DFT results

## manganese gallium selenide (Mn2Ga2Se5) in P-3m1, #164
PBEsol+DMFT results
remark: not the ground state
largest lasting moment of a d shell in the paramagnet: 4.476 μB
largest instantaneous moment of a d shell: 4.521 μB

## cesium iron selenide (CsFe2Se3) in Cmcm, #63
PBEsol+DMFT results
largest lasting moment of a d shell in the paramagnet: 0.901 μB
largest instantaneous moment of a d shell: 2.020 μB
mass enhancement of the quasiparticles: 2.193

## TaNbCN in P3m1, #156
PBEsol+DMFT results
largest lasting moment of a d shell in the paramagnet: 0.115 μB
largest instantaneous moment of a d shell: 1.631 μB

## lanthanum iron aluminum oxide (LaFe2AlO6) in Imm2, #44, (100) face, 5.6 Å film
PBEsol+DMFT results
largest lasting moment of a d shell in the paramagnet: 4.683 μB
largest instantaneous moment of a d shell: 4.713 μB

## MnCo4In in F-43m, neutral In vacancy, 24-atom cell
PBEsol+DMFT results
largest lasting moment of a d shell in the paramagnet: 3.787 μB
largest instantaneous moment of a d shell: 3.902 μB

## titanium vanadium oxide (TiVO4) in P21/m, #11, (001) face, 17.9 Å film
PBEsol+DMFT results
largest lasting moment of a d shell in the paramagnet: 0.960 μB
largest instantaneous moment of a d shell: 1.580 μB

## TiCrN in P4/nmm, neutral Cr vacancy, 24-atom cell
PBEsol+DMFT results
largest lasting moment of a d shell in the paramagnet: 0.466 μB
largest instantaneous moment of a d shell: 2.130 μB

## chromium titanium hafnium nitride (CrTiHfN3) in P3m1, #156, neutral hafnium-site vacancy (V_{Hf}), 24-atom cell
PBEsol+DMFT results
remark: not the ground state
largest lasting moment of a d shell in the paramagnet: 2.645 μB
largest instantaneous moment of a d shell: 2.932 μB

## A-Gd2O3, molybdenum substitutional on gadolinium (Mo_{Gd}), 1 in 12
PBEsol+DMFT results
largest lasting moment of a d shell in the paramagnet: 2.725 μB
largest instantaneous moment of a d shell: 2.908 μB

## Fe-Co-Ga compound FeCo5Ga4 in P4/mmm, #123
PBEsol+DMFT results
largest lasting moment of a d shell in the paramagnet: 2.516 μB
largest instantaneous moment of a d shell: 2.740 μB

## Heusler FeCo2Ge, zirconium substitutional on iron (Zr_{Fe}), 1 in 8
PBEsol+DMFT results
largest lasting moment of a d shell in the paramagnet: 2.570 μB
largest instantaneous moment of a d shell: 2.758 μB

## Fe-Co-Ni compound FeCo2Ni5 in Cmmm, #65
PBEsol+DMFT results
largest lasting moment of a d shell in the paramagnet: 2.355 μB
largest instantaneous moment of a d shell: 2.661 μB

## chalcopyrite ZnSnP2, palladium substitutional on tin (Pd_{Sn}), 1 in 8
PBEsol+DMFT results
largest lasting moment of a d shell in the paramagnet: 0.050 μB
largest instantaneous moment of a d shell: 0.757 μB

## Zr-Ti-Mn-Ru compound ZrTiMnRu in F-43m, #216
PBEsol+DMFT results
largest lasting moment of a d shell in the paramagnet: 0.555 μB
largest instantaneous moment of a d shell: 1.980 μB
mass enhancement of the quasiparticles: 1.410

## Cr-Rh compound CrRh3 in P63/mmc, #194, (0001) face, 6.3 Å film
PBEsol+DMFT results
largest lasting moment of a d shell in the paramagnet: 3.743 μB
largest instantaneous moment of a d shell: 3.959 μB

## CuAl2-type FeGe2, antimony substitutional on iron (Sb_{Fe}), 1 in 8
PBEsol+DMFT results
largest lasting moment of a d shell in the paramagnet: 1.555 μB
largest instantaneous moment of a d shell: 2.168 μB